{"formula": "Zn3SSeTe", "sg": "Pm", "case": "neutral S vacancy (site 2 of 2), 24-atom cell, from the pure elements", "xc": "DFT (r2SCAN)", "E_f [eV]": 4.01}
{"formula": "SnLa3Sb2", "sg": "#71", "case": "Sn_Sb^0, 30-atom cell, from the pure elements", "xc": "SOGGA", "remark": "doubtful: it includes the strain energy of another functional's geometry", "E_f [eV]": 1.27}
{"formula": "PdYCa2Sr", "sg": "#123", "case": "V_Ca^0 (site 2 of 2), 30-atom cell, from the pure elements", "xc": "hybrid DFT (HSE06)", "remark": "doubtful: it includes the strain energy of another functional's geometry", "E_f [eV]": 1.15}
{"formula": "Ga6InAs3Sb4", "sg": "#44", "case": "V_Sb^0 (site 4 of 4), 28-atom cell, from the pure elements", "xc": "SOGGA11", "remark": "doubtful: it includes the strain energy of another functional's geometry", "E_f [eV]": 2.06}